Computed values

- SnPbCd$_{2}$Zn$_{4}$Te$_{8}$ (Pm), biaxially strained by -1.2% in the (010) plane: PBE energy relative to the unstrained structure 1.496 meV/atom, mean in-plane stress σ$_{∥}$ (positive = tensile) -0.520 GPa
- RuCo$_{5}$ (Amm2), biaxially strained by -3% in the (100) plane: SevenNet-l3i5 (machine-learned potential) energy relative to the unstrained structure 27.24 meV/atom, mean in-plane stress σ$_{∥}$ (positive = tensile) -13.31 GPa
- MnFeNi6 (P4/mmm), +0.5% biaxial strain in the (100) plane: MACE-MPA-0 (machine-learned potential) energy relative to the unstrained structure 0.480 meV/atom, mean in-plane stress σ$_{∥}$ (positive = tensile) 1.343 GPa
- Mg$_{2}$Cd$_{4}$Se$_{3}$Te$_{3}$ (P3m1), -1.6% uniaxial deformation along [11-20]: MACE-MPA-0+D3(BJ) (machine-learned potential) energy relative to the unstrained structure 0.883 meV/atom, uniaxial stress (tension positive) -0.570 GPa